Calculated properties

compound; case; theory; remark; shortest distance from the molecule's Cl to the surface's W [Å]; shortest distance from the molecule's Mo to the surface's W [Å]; height of the precursor's Mo above the undisturbed layer's top heavy atom [Å]; net Bader charge of the adsorbed molecule [e]
bare W(110); "MoCl5 adsorbed on a full inhibitor layer of 1,2,4-triazole (bound by triazole → C2H3N3*; 2.7 per nm²), 1.48 nm² cell"; r2SCAN+rVV10; the inhibitors move aside, over an unknown barrier; 2.49; 2.75; 0.2; -1.65